DFT results

compound, symmetry, functional, result
V₂W₅, C2/m, r²SCAN, ρλ figure of merit along the worst transport axis 9.90 ×10⁻¹⁶ Ω m²
ordered In₀.₅Ga₀.₅Bi, I4̄2d, r2SCAN+rVV10, elastic modulus c11 59.6 GPa; elastic modulus c12 32.6 GPa; elastic modulus c13 32.7 GPa; elastic modulus c33 58.4 GPa; elastic modulus c44 27.1 GPa; elastic modulus c66 27.1 GPa
TiW₂, Fmmm, r²SCAN, cell volume per atom 16 Å3/atom
Rh₅Si₂B, Pbam, r²SCAN, "spectral width of the indefinite-permittivity range 0.00 eV; mean ε2 over 800–2500 nm (interband only, no Drude term) 50"